First-principles data

Within r²SCAN+rVV10, the perovskite phase of GdScO3 ((001)-oriented film under +2% biaxial strain, space group P21/m, pseudocubic setting with a ≤ b) (remark: this method missed its lab check; r2SCAN+rVV10 missed a lab check of how strain shifts anatase's soft mode) is found to have a soft-mode frequency along a of 95 cm-1, a soft-mode frequency along b of 120 cm-1, a soft-mode frequency along c of 168 cm-1, a soft-mode share of the ionic permittivity along a of 0.11, a soft-mode share of the ionic permittivity along b of 0.52 and a soft-mode share of the ionic permittivity along c of 0.20.

The reaction O-[C3H9Si]* + MoCl5 → O-MoCl4* + [C3H9Si]Cl at a full inhibitor layer of (dimethylamino)trimethylsilane (bound by SiMe3(NMe2) + H* → SiC3H9* + C2H7N; 2.5 per nm²) on Ru(0001) surface covered by disordered RuO2 with 3.8 OH/nm² (Ru native-oxide model) (surface cell area 1.57 nm²) was studied in rev-vdW-DF2//r²SCAN+rVV10 (remark: not checked against measurements; its electronic state is in doubt; one patch of a glass that a learned potential made; other bonds change too), where its reaction energy (from the separated reactants to the adsorbed products) equals -1.45 eV and its reaction energy (from the separated reactants to the separated products) equals -1.18 eV.

An O atom (bonded to 1 In and 2 Ga; 3.48 Å from the defect) at interstitial H (charge +1; as a hydroxyl; nearest metals In at 2.5 Å, In at 2.7 Å, Ga at 3.0 Å, In at 3.2 Å and In at 3.3 Å) in amorphous mixed oxide of indium, gallium and zinc in the atomic proportions 1:4:1 was studied in DFT-r2SCAN (remark: not checked against measurements; a learned potential made the glass; without the cell's charged background, about 0.2 eV higher per unit of positive charge; with the core hole its sign may differ), where its initial-state O 1s binding-energy shift (relative to its element's mean in the defect-free film) equals 0.28 eV and its initial-state O 1s binding-energy shift (relative to the same atom without the defect) equals 0.10 eV.

Within r²SCAN+rVV10, the reaction Ru(dmbd)(CO)3 → Ru(CO)3* + dmbd* (Ru(dmbd)(CO)3 = tricarbonyl(2,3-dimethylbutadiene)ruthenium) on bare Mo(110) (1.12 nm² cell) (remark: not checked against measurements) is found to have a reaction energy (from the separated reactants to the adsorbed products, with the surface annealed) of -6.16 eV.

Within r²SCAN+rVV10, an isolated slab with 8 metal-atom layers built from bulk P21/c Hf0.5Zr0.5O2 in the (110) orientation (layer-by-layer Hf/Zr alternation, 3 O-to-NH substitution(s) per surface in a 38 Å² cell) (remark: not checked against measurements) is found to have a mean bond length of N bound to 4 cations (inside the film) of 2.13 Å and a mean Bader charge of N bound to 4 cations (inside the film) of -1.66 e.

An O atom (bonded to 1 In, 1 Ga and 1 Zn; 3.07 Å from the defect) at an O vacancy holding two H (charge +2; as one H on metal and a hydroxyl; the missing O was bonded to 2 In and 1 Ga; nearest metals Ga at 1.7 Å, In at 2.0 Å, In at 2.3 Å, In at 3.6 Å and Zn at 4.6 Å) in amorphous InGaZnO4 with a low mass density of 4.75 g cm⁻³ was studied in HSE06 on r²SCAN geometries (remark: such values missed their lab check; a learned potential made the glass), where its quadrupole coupling C_Q of ¹⁷O equals 5.40 MHz.

Within DFT-r2SCAN, the bcc W(110) / C2/m CuAl(010) junction (from bottom to top, interface supercell of 19:2 surface cells, strain no more than 0.4%, close-packed rows 2° off those of the crystal before) (remark: an idealized interface) is found to have an interlayer spacing (between the lower W and the upper CuAl) of 2.25 Å, a shortest W-Al distance (between the lower W and the upper CuAl) of 2.62 Å and a shortest W-Cu distance (between the lower W and the upper CuAl) of 2.60 Å.

Within PBEsol (partly with r²SCAN force constants) + T-matrix and Boltzmann transport, the O_P defect in 3C-gallium phosphide (charge state +1, free-carrier scattering neglected) (remark: the same calculation in r2SCAN missed its lab check on dopants that give free carriers; the defect's scattering is probably a little low; rough, as an atom is too loosely held to be harmonic) is found to have a lattice thermal conductivity at 300 K (1e17 defects/cm³) of 95.7 W/(m K), a lattice thermal conductivity at 300 K (1e18 defects/cm³) of 88.7 W/(m K), a lattice thermal conductivity at 300 K (1e19 defects/cm³) of 65.0 W/(m K), a lattice thermal conductivity at 300 K (1e20 defects/cm³) of 29.8 W/(m K) and a lattice thermal conductivity at 300 K (1e21 defects/cm³) of 9.67 W/(m K).

Within r²SCAN-D4//ωB97X-D3(BJ), the gas-phase dissociative ionization e⁻ + Cu(OiPr) → Cu⁺ + OiPr + 2 e⁻ (remark: not checked against measurements) is found to have a thermochemical threshold energy at 0 K of 10.92 eV.

O atom elimination from HNO upon gas-phase electron capture to leave the NH⁻ anion was studied in B2GP-PLYP-D3(BJ)//ωB97X-D3(BJ) (remark: not checked against measurements), where its thermochemical threshold energy at 0 K equals 4.62 eV.

Within B2GP-PLYP-D3(BJ)//ωB97X-D3(BJ), the gas-phase ion-pair formation e⁻ + NHCl2 → NCl2⁺ + H⁻ + e⁻ (remark: not checked against measurements) is found to have a thermochemical threshold energy at 0 K of 12.78 eV.

An added N atom (bonded to 1 O at 1.13 Å; 0.4 Å into the amorphous SiO2 from the interface) at an O vacancy with added N (charge +4; spin moment 1 μB; 0.4 Å into the amorphous SiO2 from the interface) in a stack of a-SiO2/a-InGaZnO4 stack was studied in DFT-HSE06 (remark: one small model of the interface; includes a wider rearrangement of the stack; atoms move off their sites; the passivant doesn't stay bonded at the defect), where its intrinsic-atomic-orbital (IAO) charge of N (ground state) equals 0.15 e.

Within DD-PBE0 + transition-state theory with r²SCAN prefactors, interstitial H in amorphous In-Ga-Zn-O with an In:Ga:Zn atomic ratio of 4:2:3 (mean of the values at the individual sites) (remark: a learned potential made the glass; not checked against measurements; only 10 of 24 sites gave a value; a larger cell would probably lower r2SCAN's barrier at most sites) is found to have a log10 of the lowest-barrier hop's rate per second (charge -1, from H on metal to a hydroxyl, at 100 °C) of -1.7, a log10 of the lowest-barrier hop's rate per second (charge -1, from H on metal to a hydroxyl, at 250 °C) of 2.5 and a log10 of the lowest-barrier hop's rate per second (charge -1, from H on metal to a hydroxyl, at 400 °C) of 5.0.

Within vdW-DF2, C6H5NH2 on clean Rh(111) (molecularly adsorbed at 1.01 per nm²) (remark: the same calculation in r2SCAN+rVV10 missed its lab check) is found to have an adsorption energy (negative if bound) of -1.01 eV.

Within B3LYP-D4/C-PCM, aqueous Si-Ge scission with HF as the etching species (Si(GeH3)3-GeH3 cluster for SiGe) (associative attack at 1 molar etchant, with 3 more water molecules included explicitly) (remark: this method missed its lab check; rough, as its top isn't a saddle; ωB97M-V's barriers for Ge and SiGe are far above those from measured etch rates) is found to have a Gibbs energy rise at 25 °C (between the two points that set ωB97M-V's barrier) of 141.1 kJ/mol.

the Ge_W defect 1.2 Å beneath the Si-terminated surface of tetragonal WSi2(112) (Ge does not stay on-site when relaxed) was studied in rev-vdW-DF2 (remark: this method missed its lab check on pure metals; a host atom moved far off its site; metastable, as the impurity lies lower away from the site), where its substitution energy (Ge taken from solid Ge, W returned to solid W) equals 2.47 eV and its segregation energy (from the like site 5.1 Å deep, negative if this site is favored) equals -1.45 eV.

Within r²SCAN+rVV10, the etch step *IrF3 + *F → IrF4(g) (the Ir is an adatom, and takes F from the terrace) on F-covered Ir(111) (8.8 F atoms per nm² on the terrace) (1.02 nm² supercell) (remark: the open-shell product is less sure) is found to have a zero-point correction to the reaction energy (to the separated products) of -0.02 eV.

Within r²SCAN+rVV10, a surface O atom (bonded to 2 Si, and to Al of the adsorbate; 2.3 Å below the adsorbate-free surface's top heavy atom) beside intact adsorbed AlMe2(OiPr) on a-SiO2 (4.1 Si-CH3/nm²) (at a coverage of 0.69/nm²) (remark: one small patch, and a learned potential made the glass) is found to have a shortest bond length O-Si of 1.64 Å, a longest bond length O-Si of 1.87 Å and a bond length O-Al (to the adsorbate) of 1.85 Å.

gaseous Zr(MeCp) (name: (methylcyclopentadienyl)zirconium) was studied in CCSD(T)//ωB97X-D3(BJ) (remark: not checked against measurements), where its anion vertical detachment energy equals 0.87 eV.

Within r²SCAN+rVV10, Ti(NMe2)4 adsorbed on bare Ti(0001) (molecularly adsorbed at 0.84 per nm²) (remark: this method missed its lab check; the slab's magnetism is unchecked; the slab's magnetism is probably much exaggerated; at best metastable, as a reacted form is lower in r2SCAN+rVV10) is found to have an adsorption energy (negative if bound) of -2.57 eV.

Within r²SCAN + a Boltzmann size-effect model, rock-salt niobium carbide in Fm-3m (single-crystalline, (001) top surface, I ∥ [110], specularity parameter p = 0 at all surfaces) (remark: not checked against measurements; its bulk resistivity comes from a calculation that missed its lab check) is found to have a square-wire resistivity at 295 K (5 nm wide) of 38.2 μΩ cm, a square-wire resistivity at 295 K (10 nm wide) of 30.9 μΩ cm and a square-wire resistivity at 295 K (20 nm wide) of 27.5 μΩ cm.

a rutile TiO2/SiO2 (001) superlattice (3 and 3 cation planes in turn, stress-free, space group Amm2, the ideal rutile cell's axes a ≤ b, single domain at 0 K and fixed strain) was studied in DFT (LDA) (remark: the same calculation in r2SCAN+rVV10 missed its lab check; the cell is polar, so this may be a frozen ferroelectric's response; undoped rutile TiO2 comes out much too soft), where its permittivity between fields of ±1 MV/cm (normal to the layers) equals 21.8, its polarization induced by 1 MV/cm (normal to the layers) equals 1.84 μC/cm² and its energy density stored at 1 MV/cm (normal to the layers) equals 0.92 J/cm³.

Isopropoxodimethylaluminium adsorbed on a full inhibitor layer of acetylacetone (enol) (bound by Hacac → C5H7O2* + ½ H2; 2.7 per nm²) on clean W(110) surface (at a gas pressure of 10 Pa, in a 1.48 nm² simulation cell) was studied in transition-state theory on r²SCAN+rVV10 (remark: not checked against measurements; with estimated vibrations), where its log10 of the equilibrium fractional coverage by the intact molecule, ignoring reactions (250 °C) equals -8.6.

Within binary-encounter-Bethe (BEB) theory on Hartree-Fock orbitals with an ωB97M-V threshold, gaseous FeCl(CO)2 (name: dicarbonylchloroiron) (remark: not checked against measurements; Hartree-Fock's electronic state may differ from DFT's; a ground state's spin is unsure) is found to have an electron-impact ionization rate coefficient (Maxwellian electrons, kT = 2 eV) of 2.7e-16 m³/s, an electron-impact ionization rate coefficient (Maxwellian electrons, kT = 3 eV) of 2e-15 m³/s, an electron-impact ionization rate coefficient (Maxwellian electrons, kT = 5 eV) of 1.3e-14 m³/s and an electron-impact ionization rate coefficient (Maxwellian electrons, kT = 10 eV) of 6.7e-14 m³/s.